First-principles data

Calculations on the etch step *GaF + HF(g) → *GaF-F + H (on 1 O), where F is shared with In (HF splitting its H-F bond; once the site has reacted with 1 HF) on adsorbate-free amorphous InGaZnO₄ (at a site with one Ga that starts bonded to O at 1.87, O at 1.89, O at 1.90, O at 1.94 and F at 2.20 Å, 1.16 nm² cell) with r2SCAN+rVV10 (remark: one patch of a glass that a learned potential made; the product is barely a minimum; the reference surface relaxed to a lower form) yield a new Ga-F bond length in the product of 2.11 Å.